Simulation summary

We ran r²SCAN+rVV10 on Ac3 K3 S8 Sn1 (R-3m) and found that its distance between the nearest tin and sulfur atoms is 2.64 angstrom, its distance between the nearest actinium and sulfur atoms is 2.95 angstrom and its distance between the nearest potassium and sulfur atoms is 3.22 angstrom.

We ran r2SCAN on Cr1 P1 W1 (Pnma) and found that its distance between the nearest chromium and phosphorus atoms is 2.28 angstrom and its distance between the nearest tungsten and phosphorus atoms is 2.54 angstrom.

We ran r2SCAN on Zr2GaAl2 (Fdd2) and found that its distance between the nearest gallium and aluminum atoms is 2.65 angstrom and its distance between the nearest zirconium and gallium atoms is 2.83 angstrom.

When Ag6TaNbTe8 (P-4m2) is calculated with r²SCAN+rVV10, the distance between the nearest tantalum and tellurium atoms is 2.70 angstrom, the distance between the nearest niobium and tellurium atoms is 2.71 angstrom and the distance between the nearest silver and tellurium atoms is 2.73 angstrom.